Compound  Functional  Remark  Result
monolayer ZrSeS stacked on monolayer WSSe  HSE06 with r2SCAN's spin-orbit shift  -  theoretical energy gap of the bottom layer 1.90 eV; theoretical energy gap of the top layer 1.38 eV
WSTe on GaS  HSE06 with r2SCAN's spin-orbit shift  -  theoretical energy gap of the bottom layer 3.30 eV; theoretical energy gap of the top layer 1.65 eV
SiH on BiTeBr  HSE06 with r2SCAN's spin-orbit shift  -  theoretical energy gap of the bottom layer 1.41 eV; theoretical energy gap of the top layer 2.91 eV
monolayer PtTeSe stacked on monolayer WTe₂  HSE06 with r2SCAN's spin-orbit shift  -  theoretical energy gap of the bottom layer 1.14 eV; theoretical energy gap of the top layer 1.13 eV
monolayer ZrNBr stacked on monolayer CdPSe₃  HSE06 with r2SCAN's spin-orbit shift  -  theoretical energy gap of the bottom layer 2.37 eV; theoretical energy gap of the top layer 2.58 eV
MoSe2 on WS2  HSE06 with r2SCAN's spin-orbit shift  -  theoretical energy gap of the bottom layer 2.04 eV; theoretical energy gap of the top layer 1.79 eV
monolayer PtS₂ stacked on monolayer SnS  HSE06 with r2SCAN's spin-orbit shift  -  theoretical energy gap of the bottom layer 2.13 eV; theoretical energy gap of the top layer 2.62 eV
monolayer InSe stacked on monolayer PbI₂  HSE06 with r2SCAN's spin-orbit shift  -  theoretical energy gap of the bottom layer 2.54 eV; theoretical energy gap of the top layer 2.39 eV
monolayer TiNBr stacked on monolayer GaS  HSE06 with r2SCAN's spin-orbit shift  -  theoretical energy gap of the bottom layer 3.30 eV; theoretical energy gap of the top layer 1.60 eV
monolayer MoTeS stacked on monolayer WS₂  HSE06 with r2SCAN's spin-orbit shift  -  theoretical energy gap of the bottom layer 2.04 eV; theoretical energy gap of the top layer 1.49 eV
monolayer BiTeBr stacked on monolayer phosphorene  HSE06 with r2SCAN's spin-orbit shift  unreliable, as it has next to no gap  theoretical energy gap of the bottom layer 1.55 eV
monolayer MoS₂ stacked on monolayer MoTeSe  HSE06 with r2SCAN's spin-orbit shift  -  theoretical energy gap of the bottom layer 1.59 eV; theoretical energy gap of the top layer 2.07 eV